{"formula": "Co3Si", "sg": "P63/mmc", "case": "V substituting for Si, 1 in 6", "xc": "HSE06", "density of states within about 0.4 eV of the Fermi level [states/eV per atom]": 0.515}
{"formula": "Pd2AuBi4", "sg": "R-3m, no. 166", "case": "neutral palladium on the gold site (Pd_Au), calculated in a cell of 28 atoms", "xc": "PBEsol", "density of states within about 0.4 eV of the Fermi level [states/eV per atom]": 0.453}
{"formula": "Y2ZnSb4", "sg": "P-4m2", "case": "Bi substituting for Sb (site 3 of 3), 1 in 16", "xc": "PBEsol", "density of states within about 0.4 eV of the Fermi level [states/eV per atom]": 0.306}
{"formula": "Zr5Te6", "sg": "P-3m1, no. 164", "case": "bismuth-for-zirconium substitution (Bi_Zr) (site 2 of 4), 1 out of 15", "xc": "SG4", "density of states within about 0.4 eV of the Fermi level [states/eV per atom]": 0.583}
{"formula": "TaV3Co2", "sg": "Fmm2, no. 42", "xc": "r2SCAN", "density of states within about 0.4 eV of the Fermi level [states/eV per atom]": 1.038, "energy of mixing from Ta2Co and V2Co in the I4/mcm structure [meV/atom]": 28.03}
{"formula": "Y2Ru3RhSi4", "sg": "P-4m2, no. 115", "xc": "HSE06", "density of states within about 0.4 eV of the Fermi level [states/eV per atom]": 0.330}
{"formula": "CaAu2Ge2", "sg": "I4/mmm, no. 139", "case": "antimony-for-germanium substitution (Sb_Ge), 1 out of 10", "xc": "PBEsol", "density of states within about 0.4 eV of the Fermi level [states/eV per atom]": 0.299}
{"formula": "hexagonal zirconium(II) oxide", "case": "antimony-for-zirconium substitution (Sb_Zr) (6-fold site), doped with 16.7% antimony", "xc": "LDA", "density of states within about 0.4 eV of the Fermi level [states/eV per atom]": 0.286}
{"formula": "1T-niobium(IV) selenide", "sg": "P-3m1, no. 164", "case": "scandium-for-niobium substitution (Sc_Nb), doped with 25% scandium", "xc": "MS2", "density of states within about 0.4 eV of the Fermi level [states/eV per atom]": 0.421}
{"formula": "Sc4STe5", "sg": "P-1, no. 2", "case": "selenium-for-tellurium substitution (Se_Te) (site 1 of 3), 1 out of 15", "xc": "WC", "density of states within about 0.4 eV of the Fermi level [states/eV per atom]": 0.267}
{"formula": "Li2CdCoN2", "sg": "Cm, no. 8", "xc": "SOGGA", "density of states within about 0.4 eV of the Fermi level [states/eV per atom]": 0.496}
{"formula": "Ta2NbWC2", "sg": "P3m1, no. 156", "case": "neutral niobium on the tungsten site (Nb_W), calculated in a cell of 24 atoms", "xc": "HISS", "density of states within about 0.4 eV of the Fermi level [states/eV per atom]": 0.265}
{"formula": "LaPdAg2In4", "sg": "R-3m, no. 166", "case": "neutral silver on the palladium site (Ag_Pd), calculated in a cell of 32 atoms", "xc": "PBEsol", "density of states within about 0.4 eV of the Fermi level [states/eV per atom]": 0.402}
{"formula": "Ta2MoGe2Si4", "sg": "C2, no. 5", "xc": "HSE06", "density of states within about 0.4 eV of the Fermi level [states/eV per atom]": 0.234}
{"formula": "Rh3Ru4Ti", "sg": "Pmm2", "xc": "PBEsol", "density of states within about 0.4 eV of the Fermi level [states/eV per atom]": 0.934}
{"formula": "Hf2Zn3In", "sg": "Fmmm, no. 69", "xc": "vdW-DF3-opt2", "density of states within about 0.4 eV of the Fermi level [states/eV per atom]": 0.497}